Simulation summary

Within DFT (PBEsol), a single Pt adatom at a B step (with a triangular microfacet) of Ag(111) (remark: the adatom is metastable, as it's lower once it enters or rearranges the surface) is found to have a total-energy difference, adatom at the base of the step minus adatom on the terrace of -1.008 eV.
a lone Ni adatom at a square-microfaceted A step on Pt(111) was studied in RPBE, where its total-energy difference, adatom at the base of the step minus adatom on the terrace equals -0.724 eV.
a single Pd adatom at a close-packed step of Pd(100) was studied in RPBE (remark: the slab's magnetism may be an artefact), where its total-energy difference, adatom at the base of the step minus adatom on the terrace equals -0.245 eV.
a lone Ru adatom at a square-microfaceted A step on Au(111) was studied in RPBE (remark: the adatom is metastable, as it's lower once it enters or rearranges the surface), where its total-energy difference, adatom at the base of the step minus adatom on the terrace equals -0.885 eV.
Hf adatom at a close-packed Ni(100) step was studied in RPBE (remark: the adatom is metastable, as it's lower once it enters or rearranges the surface), where its total-energy difference, adatom at the base of the step minus adatom on the terrace equals -0.614 eV.
Within DFT (PBEsol), Cr adatom at a close-packed Rh(100) step (remark: functionals disagree on its spin) is found to have a total-energy difference, adatom at the base of the step minus adatom on the terrace of -0.399 eV.
a single Cr adatom at an A step (with a square microfacet) of Ru(0001) was studied in r²SCAN+rVV10 (remark: functionals disagree on its spin; the slab's magnetism may be an artefact), where its total-energy difference, adatom at the base of the step minus adatom on the terrace equals -0.951 eV.
Nb adatom at a close-packed Cu(100) step was studied in DFT (PBEsol) (remark: the adatom is metastable, as it's lower once it enters or rearranges the surface; functionals disagree on its spin), where its total-energy difference, adatom at the base of the step minus adatom on the terrace equals -0.828 eV.
Within r²SCAN+rVV10, a single Au atom adsorbed at the B step edge (triangular microfacet) of Co(0001) is found to have a total-energy difference, adatom at the base of the step minus adatom on the terrace of -0.534 eV.
Mn adatom at a close-packed Ir(100) step was studied in DFT (PBEsol), where its total-energy difference, adatom at the base of the step minus adatom on the terrace equals -0.349 eV.